Mg2Be3(PO4)3(OH) (space group No. 37); DFT (r2SCAN); enthalpy of formation -2.64 eV atom⁻¹
Ta8Nb8InSe6S (space group No. 25); r2SCAN+rVV10; V/N 18.5 Å^3/atom
RhAgHgSn (space group No. 216); r2SCAN+rVV10; net magnetization 0.00 μB/atom
W6OBr3Cl7 (space group No. 155); r2SCAN+rVV10; bulk elastic modulus 15 GPa
SrZnSi (space group P63/mmc); DFT (r2SCAN); calculated density 4.21 g cm⁻³; E_hull (compound itself excluded from the hull) -59 meV per atom; cohesive energy (E_coh) 3.16 eV atom⁻¹; electronic density of states at the Fermi level N(EF) 0.17 per eV per atom [expt.: density = 4.13 g/cm³ (Ni2In type, direct density measurement)]
KHf2SbS6 (space group P-31m); DFT (r2SCAN); V/N 28.4 Å^3/atom
Hf6In3C4 (space group P-6m2); DFT (r2SCAN); V/N 16.7 Å^3/atom
4Hb-tantalum disulfide; r2SCAN+rVV10; largest local moment 0.26 μ_B; saturation magnetic polarisation Js 0.00 T; magnitude of the spin polarisation of the Fermi-level density of states 0.00 %; ferromagnetic stabilization energy relative to the lowest competing magnetic order -25 meV per magnetic atom
MgSnN2 (space group Pna21); r2SCAN+rVV10; enthalpy of formation -0.56 eV atom⁻¹
La3Y2Al3O12 (space group No. 230); DFT (PBEsol); V/N 13.5 Å^3/atom
WB3 (tungsten triboride) (space group No. 187); DFT (r2SCAN); V/N 8.7 Å^3/atom
Nd2MgSiO6 (space group No. 14); DFT (r2SCAN); V/N 10.8 Å^3/atom
Sr9O8S (space group P-3m1); DFT (r2SCAN); calculated density 4.82 g cm⁻³; E_hull (compound itself excluded from the hull) 46 meV per atom; cohesive energy (E_coh) 5.20 eV atom⁻¹
La2Th3Ge3C(11-22) (space group No. 193); DFT (r2SCAN); surface energy 1.08 J/m2
Ta2WC3 (space group Pnma), (011) surface; DFT (r2SCAN); surface energy 2.83 J/m2
RaSn2O5 (space group No. 14); hybrid DFT (HSE06); enthalpy of formation -1.97 eV atom⁻¹